Simulation summary

- HfAgCuIn (space group F-43m), (1 1 0) facet, film thickness 6.9 Å: r2SCAN meta-GGA γ_surf 1.35 J m-2
- La3TiPd12 (space group P4/mmm), neutral Pd-site vacancy (site 3 of 5), 32 atoms/cell: r2SCAN+SOC density of states N(E) averaged over approximately EF ± 0.4 eV 0.275 states/eV per atom